Calculated properties

Q: What does r2SCAN shifted to the HSE06 gap + spin-orbit coupling give for Bi3KO4I2 [Amm2, No. 38]?
A: The calculated blueshift of the absorption onset from the bandgap is 0.21 eV, the direct absorption edge (α = 10 μm⁻¹) is 2.90 eV, the 589 nm absorption coefficient due to k-conserving transitions is 0.00 per μm and the ideal solar cell efficiency for a 0.5 μm thick absorber with direct absorption only is 14.7 %.

Task: estimate the r2SCAN+rVV10 shifted to the HSE06 gap result for BiYCaSe4 [P2/m, No. 10].
Answer: calculated blueshift of the absorption onset from the bandgap 1.09 eV, direct absorption edge (α = 10 μm⁻¹) 3.30 eV, 589 nm absorption coefficient due to k-conserving transitions 0.0093 per μm and ideal solar cell efficiency for a 0.5 μm thick absorber with direct absorption only 4.9 %

Q: What does r2SCAN shifted to the HSE06 gap give for BaLa2IrO8 [P2/m, No. 10]?
A: The calculated blueshift of the absorption onset from the bandgap is 0.04 eV, the direct absorption edge (α = 10 μm⁻¹) is 2.20 eV, the 589 nm absorption coefficient due to k-conserving transitions is 3.1 per μm and the ideal solar cell efficiency for a 0.5 μm thick absorber with direct absorption only is 20.1 %.

Task: estimate the r2SCAN+rVV10 shifted to the HSE06 gap result for Ca2PdCl8 [C2/m].
Answer: calculated blueshift of the absorption onset from the bandgap 0.18 eV, direct absorption edge (α = 10 μm⁻¹) 2.44 eV, 589 nm absorption coefficient due to k-conserving transitions 0.00 per μm and ideal solar cell efficiency for a 0.5 μm thick absorber with direct absorption only 16.3 %

Task: estimate the r2SCAN+rVV10 shifted to the HSE06 gap result for KNaCuBr4 [P-1].
Answer: calculated blueshift of the absorption onset from the bandgap 0.04 eV, direct absorption edge (α = 10 μm⁻¹) 1.95 eV, 589 nm absorption coefficient due to k-conserving transitions 12 per μm and ideal solar cell efficiency for a 0.5 μm thick absorber with direct absorption only 24.9 %

Task: estimate the r2SCAN+U shifted to the HSE06 gap result for V16Bi3O32 [P1, No. 1].
Answer: calculated blueshift of the absorption onset from the bandgap 0.05 eV, direct absorption edge (α = 10 μm⁻¹) 1.25 eV, 589 nm absorption coefficient due to k-conserving transitions 22 per μm and ideal solar cell efficiency for a 0.5 μm thick absorber with direct absorption only 29.8 %

Task: estimate the r2SCAN+rVV10 shifted to the HSE06 gap result for MoTe2 [Cmce, No. 64].
Answer: calculated blueshift of the absorption onset from the bandgap 0.11 eV, direct absorption edge (α = 10 μm⁻¹) 1.51 eV, 589 nm absorption coefficient due to k-conserving transitions 33 per μm and ideal solar cell efficiency for a 0.5 μm thick absorber with direct absorption only 29.3 %

Task: estimate the r2SCAN+rVV10 shifted to the HSE06 gap result for PdAg2Br2Cl2 [Cmce, No. 64].
Answer: calculated blueshift of the absorption onset from the bandgap 0.22 eV, direct absorption edge (α = 10 μm⁻¹) 3.04 eV, 589 nm absorption coefficient due to k-conserving transitions 0.17 per μm and ideal solar cell efficiency for a 0.5 μm thick absorber with direct absorption only 16.8 %

Task: estimate the r2SCAN shifted to the HSE06 gap result for GaCa3Na3P4 [P6_3mc, No. 186].
Answer: calculated blueshift of the absorption onset from the bandgap 0.31 eV, direct absorption edge (α = 10 μm⁻¹) 2.94 eV, 589 nm absorption coefficient due to k-conserving transitions 1.6 per μm and ideal solar cell efficiency for a 0.5 μm thick absorber with direct absorption only 22.6 %

Task: estimate the r2SCAN+U+rVV10 shifted to the HSE06 gap result for MnCuRbBr6 [C2, No. 5].
Answer: calculated blueshift of the absorption onset from the bandgap 0.09 eV, direct absorption edge (α = 10 μm⁻¹) 1.41 eV, 589 nm absorption coefficient due to k-conserving transitions 11 per μm and ideal solar cell efficiency for a 0.5 μm thick absorber with direct absorption only 30.1 %

Q: What does r2SCAN+rVV10 shifted to the HSE06 gap give for Bi2GaKRb2 [Ibam, No. 72]?
A: The calculated blueshift of the absorption onset from the bandgap is 0.16 eV, the direct absorption edge (α = 10 μm⁻¹) is 1.32 eV, the 589 nm absorption coefficient due to k-conserving transitions is 29 per μm and the ideal solar cell efficiency for a 0.5 μm thick absorber with direct absorption only is 17.4 %.

Task: estimate the r2SCAN+rVV10 shifted to the HSE06 gap result for CsTl2BS3 [P21/m].
Answer: calculated blueshift of the absorption onset from the bandgap 0.21 eV, direct absorption edge (α = 10 μm⁻¹) 3.28 eV, 589 nm absorption coefficient due to k-conserving transitions 0.00 per μm and ideal solar cell efficiency for a 0.5 μm thick absorber with direct absorption only 8.2 %